formula; symmetry; case; theory; result; measured
W4Mo; #166; -; rSCAN; calculated Eg 0.0 eV; -
HfN; P-6m2; -; LDA; "density of states within about 0.2 eV of the Fermi energy 0.726 states/eV per atom; Fermi velocity averaged over the Fermi surface 3.557 10⁵ m/s; E − E_rocksalt 407.3 meV/atom"; -
AgCl; F-43m; +2% uniaxial strain along [110]; HSE06@PBE; calculated Eg 2.7 eV; unstrained AgCl (Fm-3m): band gap 3.2 eV (298 K)
TiNbSi4; #22; -; PBEsol; density of states within about 0.2 eV of the Fermi energy 0.256 states/eV per atom; -
HgAl2Te4; #82; at 4 GPa; LDA; calculated Eg 0.9 eV; -
CoNiGeSi; #4; -; PBEsol; volume 11 Å³ per atom; -
K4CuCrS4; #23; -1% biaxial strain parallel to (001); PBEsol; net magnetization 0.3 μB per atom; -
HfMoN2; #164; -; SCAN; density of states within about 0.2 eV of the Fermi energy 0.297 states/eV per atom; -
In2SeS; #187; -; SevenNet-0+D3(BJ) (machine-learned potential); "shear modulus (VRH average) 14.80 GPa; E_Hill 39.30 GPa; elastic constant C11 73.33 GPa; elastic constant C12 34.72 GPa; elastic constant C13 17.94 GPa; elastic constant C33 59.61 GPa"; -
Pb2SnTiO6; #99; -; PBEsol; "minimum optical phonon frequency ω_min at the Γ point (imaginary modes negative) -90.95 cm⁻¹; mean electronic dielectric constant ε∞ 6.768"; -
Au2AlSn; P-6m2; -0.75% uniaxial strain along [0001]; PBEsol; volume 20 Å³ per atom; -
MnCoNi2; #47; -; PET-OMat-S (machine-learned potential); heat of formation 0.0 eV atom⁻¹; -